Compound  Space group  Case  Theory  Remark  Result
V<sub>5</sub>S<sub>4</sub>  I4/m  substitutional Na on the vanadium site (Na<sub>V</sub>) (7-fold site), 1 in 15  HSE06  doubtful: the average over energy may be far from the value at the Fermi level itself, and can even change the other way  average DOS within approximately ±0.4 eV of the Fermi level 0.370 states/eV per atom
BaFeAl3  Pm-3m  neutral C interstitial, 35-atom cell, from the pure elements  PBEsol  -  formation energy 1.63 eV
La2Zn4Al3Si  P-4m2  neutral Si vacancy, 40-atom cell  SG4  -  average DOS within approximately ±0.4 eV of the Fermi level 0.328 states/eV per atom
IrNi2Ge2Si  P4mm  -  vdW-DF-cx  -  average DOS within approximately ±0.4 eV of the Fermi level 0.561 states/eV per atom